Simulation summary

Q: What does PBEsol give for monoclinic Sc₅GeSe₃S₂ [Cm, monoclinic]?
A: The compression modulus is 77 GPa.

Task: estimate the PET-OMat-S+D3(BJ) (machine-learned potential) result for Ga substituting for Zn (site 4 of 5) in Zn8S5Se3 [Pmm2] (1 in 16).
Answer: substitution energy E_sub 1.1 eV

Q: What does r²SCAN give for monoclinic CdIn₂SnAsP₃ [Cm, monoclinic]?
A: The Debye characteristic temperature from elastic data is 282.4 K.

Q: What does PBEsol give for Si_{Ge} in rhombohedral Mg₃ZnGe₂O₈ [R3̄m, rhombohedral] (substituted fraction x = 1/4)?
A: The theoretical maximum bandgap in the neighbourhood of the Fermi energy is 2.579 eV and the theoretical HOMO-LUMO energy gap ΔEHL is 2.579 eV.

Task: estimate the PET-OMat-S (machine-learned potential) result for Ba4Sr2O5N [C2/c] (far pair).
Answer: E(pair) − E(isolated defects) -0.041 eV

Q: What does r²SCAN+SOC give for orthorhombic Pd₁₃Ag₃ [Amm2, orthorhombic]?
A: The N(E) within ~0.4 eV of EF is 1.328 states/eV per atom.

Q: What does HSEsol give for tetragonal SrCuGaSi₂ [I4̄m2, tetragonal]?
A: The N(E) within ~0.2 eV of EF is 0.148 states/eV per atom.

Task: estimate the r²SCAN result for trigonal TiNb₂Ru₃ [P3̄m1, trigonal].
Answer: E_form -0.4 eV atom⁻¹

Q: What does HSE06 give for Fe_{Mo} in a sheet of ZnMoF₆ (substituted fraction x = 1/4)?
A: The ionisation energy is 7.7 eV.

Task: estimate the HSE06@PBE result for monoclinic Sn₂GeSiO₈ [C2, monoclinic].
Answer: theoretical energy band gap 4.4 eV

Q: What does PET-OMat-S (machine-learned potential) give for orthorhombic MgCd₂Y₃PtCu₂ [Amm2, orthorhombic]?
A: The transverse elastic wave velocity in the polycrystal is 1.892 km s⁻¹ and the Debye characteristic temperature from elastic data is 227.1 K.

Q: What does r²SCAN+D3(BJ) give for a sheet of SnPtS2Se2 [C2/m] (1 layer)?
A: The fraction of incident light absorbed by the unsupported film at 589 nm is 3.933 % and the fraction of incident light absorbed by the unsupported film at 193 nm is 13.08 %.